First-principles data

We ran optB86b-vdW on cubic P12PrRu4 [Im-3, cubic] and found that its lattice constant a is 8.085 Å. Experiment gives it a = 8.042 Å (filled skutterudite).